Simulation summary

[harmonic transition-state theory on RPBE//rev-vdW-DF2] cleavage of adsorbed cyclo[CH(SiI3)CHCHCHCH] into adsorbed cyclopentadienyl and adsorbed SiI3 on the Si-terminated CoSi2(111) surface (remark: the reactant is unbound in this method, so this means little): base-10 logarithm of the forward reaction rate constant in s⁻¹ at 200 °C = 2.7, base-10 logarithm of the forward reaction rate constant in s⁻¹ at 300 °C = 4.7, base-10 logarithm of the forward reaction rate constant in s⁻¹ at 400 °C = 6.2
[r²SCAN ΔSCF on r²SCAN+rVV10 geometries] Mo(110), with half a layer of O in threefold hollows (2×1), C atom (bonded to 3 H and C) of intact adsorbed BuSH, coverage 0.89 per nm² (remark: not checked against measurements; at best metastable, as a reacted form is lower): initial-state part of the C 1s shift (relative to C bonded to 3 H and C in gaseous BuSH, after adding the adsorbate-free surface's work function) = 0.86 eV
[ωB97M-V/SMD//B3LYP-D4 with 12 explicit outer waters plus a DLPNO-CCSD(T) correction found without them] aqueous equilibrium [NbO(O2)2(H2O)2]⁻ + H2O2 ⇌ [Nb(O2)3(H2O)]⁻ + 2 H2O, ligand, in any protonation state: peroxide (remark: not checked against measurements, and ωB97M-V/SMD's mean absolute error on binding constants is 1.8 log units): decimal logarithm of the equilibrium constant K at 25 °C = 2.6
[ωB97M-V//r²SCAN+rVV10] Pt(MeCp)Me3 adsorbed on bare monoclinic ZrO2(-111), associative (non-dissociative) adsorption at 0.75 nm⁻² (remark: not checked against measurements): ΔE_ads (negative means binding) = -1.18 eV
[harmonic transition-state theory on optB88-vdW//rev-vdW-DF2] CN_ad → C_ad + N_ad on Al/Co-terminated CoAl(110) (remark: the same calculation in rev-vdW-DF2 missed its lab check on barriers): base-10 logarithm of the forward reaction rate constant in s⁻¹ at 200 °C = -7.8, base-10 logarithm of the forward reaction rate constant in s⁻¹ at 300 °C = -4.3, base-10 logarithm of the forward reaction rate constant in s⁻¹ at 400 °C = -1.8, log10 of the reverse rate coefficient in s⁻¹ per surface site at 300 °C, for unit coverages of the reacting species = -2.8
[hybrid DFT (HSE06)] O-vacancy defect near the interface of an amorphous HfO2 film on amorphous InGaZnO4, 0.7 Å into the amorphous HfO2 from interface 2, total charge 0, reaction: the O vacancy + H2 → 2 H on its cations (remark: one path at one site in one model; not checked against measurements): E_a,rev = 1.23 eV
[optB88-vdW//r²SCAN+rVV10] bare TiN(100), reaction MoCl5 → MoCl4* + Cl* at a full inhibitor layer of benzotriazole (bound by benzotriazole → C6H4N3* + ½ H2; 5.0 per nm²), less one molecule per cell,, 1.78 nm² cell (remark: not checked against measurements): reaction energy from the separated reactants to the adsorbed products = -1.14 eV
[ωB97M-V with measured sublimation enthalpies] reaction Rh(EtCp)(chd)(g) → Rh(s) + chd(g) + 7/6 C6H6(g) + H2(g), chd: 1,3-cyclohexadiene (remark: this method missed its lab check): ΔH_298K for the reaction = -0.21 eV
[ωB97X-D3(BJ)] gaseous OAc⁻, singlet, anion of: the neutral radical of the acetato ligand: net charge on the CH3 group from Hirshfeld population analysis = -0.12 e, Hirshfeld charge of the C atom with no attached H = 0.05 e, Hirshfeld atomic charge of each O = -0.47 e
[PBEsol on r²SCAN geometries] sp²-bonded a-BN with one extra Mg atom, energetically preferred site of each cell, arithmetic mean over cells (remark: not checked against measurements; the glass is a bond-switching model; this method may prefer other sites; a charge between them is left out, as it didn't stay on the guest): ε(2+/0) − E_v = 0.19 eV
[ωB97M-V//PBE0-D3(BJ)] the gas-phase reaction GaF3 + H2S → GaF2(SH) + HF (remark: not checked against measurements; the saddle lies below the separated products; the reactants first form a complex; the barrier from the reactants' complex may be much higher): enthalpy of activation at 298 K (one step, relative to separated reactants) = -30.0 kJ/mol, single-step Gibbs energy of the transition state relative to separated reactants at 298 K and 1 bar = 12 kJ/mol, single-step Gibbs energy of the transition state relative to separated reactants at 500 K and 1 bar = 41 kJ/mol, single-step Gibbs energy of the transition state relative to separated reactants at 700 K and 1 bar = 70 kJ/mol
[DFT (r2SCAN)] monoclinic Ga2O3 (C2/m), β-gallia structure, lattice parameters b < c < a, monoclinic angle 104°, compressed in the [010] direction with transverse and shear stresses relaxed: lowest elastic wave modulus when strained 8% in compression = 17.7 GPa, lowest elastic wave modulus when strained 10% in compression = 6.5 GPa
[transition-state theory on ωB97M-V//r²SCAN+rVV10] amorphous Si3N4 film surface with NH2 and NH site densities of 4.3 and 4.3 nm⁻², respectively, reaction [C2H3O2]* + Mo(MeCp)(CO)2(NO) → [C2H3O2]Mo(MeCp)(CO)(NO)* + CO (Mo(MeCp)(CO)2(NO) = dicarbonyl(methylcyclopentadienyl)(nitrosyl)molybdenum) at a full inhibitor layer of acetic acid (bound by AcOH + NH2* → C2H3O2* + NH3; 4.3 per nm²), less one molecule per cell,, supercell area 1.16 nm², p_gas = 10 Pa (remark: not checked against measurements; its edge-sharing tetrahedra may be unusually reactive; one patch of a glass that a learned potential made; the slab has a lower form; with estimated vibrations): log10 of the net turnover frequency in s⁻¹ at 150 °C, neglecting competing reactions = -9.3, log10 of the net turnover frequency in s⁻¹ at 250 °C, neglecting competing reactions = -7.7, log10 of the net turnover frequency in s⁻¹ at 350 °C, neglecting competing reactions = -6.6
[r²SCAN+rVV10] Si(110), with one H on each top Si atom, reaction Si-H* + SiHCl3 → Si-Cl* + SiH2Cl2, 1.25 nm² cell: d_TS(Si–Cl) of the bond formed in the reaction = 2.61 Å, d_TS(Si–H) of the bond formed in the reaction = 1.67 Å, Si–H separation at the saddle point for the bond that breaks = 1.69 Å, Si–Cl separation at the saddle point for the bond that breaks = 2.20 Å, lower limit of the transition-state imaginary frequency = 177 cm⁻¹, ΔE_ZPE of the transition state with respect to the isolated reactants = 0.01 eV
[r²SCAN on r²SCAN+rVV10 geometries] adsorbate-free Ru(0001), N atom (in NH2; bonded to 2 H, and to 2 Ru of the surface; one of 2 alike) of the adsorbed product of the step N2H4 → NH2* + NH2* (N2H4 dissociates at its N-N bond), surface coverage 0.99 nm⁻² (remark: the product may have lower forms): ground-state Bader charge of N = -1.15 e, Bader charge on N in the core-hole state, including the charge of the hole = -1.24 e, increase in the adsorbate's Bader electron population with the core hole (an overestimate of the charge transfer) = 0.62
[r²SCAN+rVV10//rev-vdW-DF2] Al-terminated γ-TiAl(110) bearing a NO adlayer, 1.37 nm² of surface per periodic cell (remark: not checked against measurements; at best metastable in rev-vdW-DF2; the energy of spin polarization is rev-vdW-DF2's; the program warned about an electronic state; the slab's lower magnetic state isn't used): average binding energy per adsorbate at 11.7 per nm², with negative meaning bound = -2.67 eV